Computed values

HSE06 predicts that a neutral C vacancy (next to 3 Mo and 3 W) in W3MoC4 (P-6m2) (32-atom cell) has an average DOS within approximately ±0.4 eV of the Fermi level of 0.147 states/eV per atom. HSE06 predicts that a neutral missing O atom (v(O)) (site 2 of 6) in BaLaNbO6Zn (P1, triclinic) (40-atom simulation cell) has a maximum host-atom displacement of 0.645 Å. BEEF-vdW predicts that AsSc4Se4 (001) (I4/m, tetragonal) (10.8 Å thick) (remark: doubtful: it includes the strain energy of another functional's geometry) has a surface energy of 0.4 J/m2. LDA predicts that Cl2HfSTe (Cm, monoclinic) (remark: doubtful: it includes the strain energy of another functional's geometry) has a formation energy per atom of -1.4 eV/atom. r2SCAN gives the (11-20) surface of TaSnSe2 (P-6m2) (8.5 Å film) a calculated VBM–CBM gap of 0.0 eV. PET-MAD-S 1.6 (machine-learned potential) predicts that SrLaAu3 (Cmcm) has a V/N of 27 A^3/atom. PBEsol predicts that neutral antisite Rh on the Pt sublattice (Rh(Pt)) (4-fold site) in Ca2Pt3RhSn4 (P-4m2, tetragonal) (supercell size: 30 atoms, reference: pure elements) has a defect formation energy of 0.1 eV. r²SCAN+rVV10 gives a 2D sheet of In2S2SeSi (P-1, triclinic) (layer count 1) an ionisation energy of 5.3 eV.